| formula | symmetry | theory | result |
|---|---|---|---|
| K5Mn2S6 | C2/c | r²SCAN+rVV10 | distance to the convex hull 74 meV/atom; cohesive energy (E_coh) 3.47 eV atom⁻¹; density ρ 2.19 g/cm3 |
| Y2AuIn | Amm2 | r2SCAN meta-GGA | 11 component of the elastic stiffness tensor in Voigt notation 122 GPa; 12 component of the elastic stiffness tensor in Voigt notation 65.3 GPa; 13 component of the elastic stiffness tensor in Voigt notation 53.4 GPa; 22 component of the elastic stiffness tensor in Voigt notation 91.1 GPa; 23 component of the elastic stiffness tensor in Voigt notation 45.9 GPa; 33 component of the elastic stiffness tensor in Voigt notation 135 GPa |